Computed values

* KMgSbCl6 (P312): PET-OMAD-S+D3(BJ) (machine-learned potential) (remark: without LO-TO splitting) highest-frequency Γ mode without LO–TO splitting 299 cm⁻¹
* V5Mo3 (P4/mmm): DFT-PBEsol (remark: without LO-TO splitting) highest-frequency Γ mode without LO–TO splitting 305 cm⁻¹
* IrBi2 (C2/m): DFT-r2SCAN (remark: without LO-TO splitting) highest-frequency Γ mode without LO–TO splitting 170 cm⁻¹
* Sc6GeS5 (C2/m): SevenNet-0 (machine-learned potential) (remark: without LO-TO splitting) highest-frequency Γ mode without LO–TO splitting 276 cm⁻¹
* K2Li2HfSe4 (C2/m): DFT-PBEsol (remark: without LO-TO splitting) highest-frequency Γ mode without LO–TO splitting 427 cm⁻¹
* LaFe2Si (R-3m): PET-OMat-S (machine-learned potential) (remark: without LO-TO splitting) highest-frequency Γ mode without LO–TO splitting 399 cm⁻¹
* CrCo4 (I4/m): MEAM (force field) (remark: without LO-TO splitting) highest-frequency Γ mode without LO–TO splitting 246 cm⁻¹
* KZrF5 (Immm): DFT-PBEsol (remark: without LO-TO splitting) highest-frequency Γ mode without LO–TO splitting 591 cm⁻¹
* Mg3NiIn3Ge2 (P-62m): MACE-MPA-0 (machine-learned potential) (remark: without LO-TO splitting) highest-frequency Γ mode without LO–TO splitting 194 cm⁻¹
* MgZr2Rh (P4mm): PET-OMAD-S (machine-learned potential) (remark: without LO-TO splitting) highest-frequency Γ mode without LO–TO splitting 292 cm⁻¹
* K2CdSiTe4 (I-42m): DFT-PBEsol (remark: without LO-TO splitting) highest-frequency Γ mode without LO–TO splitting 337 cm⁻¹
* Zr2Rh2Ag (P4/mbm): SevenNet-l3i5 (machine-learned potential) (remark: without LO-TO splitting) highest-frequency Γ mode without LO–TO splitting 227 cm⁻¹
* MgZn4Se4Te (Imm2): PET-OMat-S (machine-learned potential) (remark: without LO-TO splitting) highest-frequency Γ mode without LO–TO splitting 312 cm⁻¹
* Zr2ZnAl (Amm2): MACE-MPA-0 (machine-learned potential) (remark: without LO-TO splitting) highest-frequency Γ mode without LO–TO splitting 288 cm⁻¹
* In2VO5 (Cmcm): MACE-MPA-0 (machine-learned potential) (remark: without LO-TO splitting) highest-frequency Γ mode without LO–TO splitting 702 cm⁻¹
* ScRu4Sn3 (I4/mmm): PET-OMat-S (machine-learned potential) (remark: without LO-TO splitting) highest-frequency Γ mode without LO–TO splitting 272 cm⁻¹